Computed values

- Rb2TeS2 in Cmc2_1, orthorhombic: DD-RSH-CAM with spin-orbit coupling calculated excess of the least direct gap over the band gap by DD-RSH-CAM 0.05 eV
- MnNiSi4 in P4/mmm: r2SCAN meta-GGA formation energy -0.22 eV/atom